PBE0-D3(BJ)/SMD//B3LYP-D4 predicts that aqueous Si-N bond scission in SiF3-NHSi(NH2)3 (a cluster representing silicon nitride) by HF in the presence of H3O⁺ (3 additional explicit water molecules, 1 M preassociated etchant, associative pathway) (remark: this method missed its lab check; in ωB97M-V/SMD it lies below a neighboring minimum, so is no barrier from that side) has a G_rel of the 4th TS (H transfer, 25 °C, zero at separated reactants) of -84.6 kJ mol⁻¹.